At the HSEsol level, Eu2SiS4 (P2_1/m) shows a calculated widest band gap in the vicinity of the Fermi level of 1.493 eV, a calculated energy of the lowest unoccupied state relative to the highest occupied state of 1.493 eV and a largest local spin magnetic moment μ_spin of 6.931 Bohr magnetons.
According to GGA-PBEsol, a V_Zr[0] center in PdZrF6 (R-3) (32-site supercell) has an average outward displacement of the defect's nearest neighbors of 0.320 angstrom and a largest host-atom relaxation distance of 0.332 angstrom.
According to GGA-PBEsol, a neutral Al-on-Pd antisite in HfFePdAl (I-4m2) (32-atom cell, from the pure elements) has a formation energy of 1.07 eV.
At the r²SCAN+rVV10 level, CaCo2SiP (I4mm) shows a calculated energy gap of 0.00 eV.